| Formula | Symmetry | Functional | Largest paramagnetic-state d-shell local moment at long times [μB] | Largest instantaneous d-electron local moment [μB] |
|---|---|---|---|---|
| Fe<sub>2</sub>AlB<sub>2</sub> | No. 65 | PBEsol+DMFT | 0.671 | 1.765 |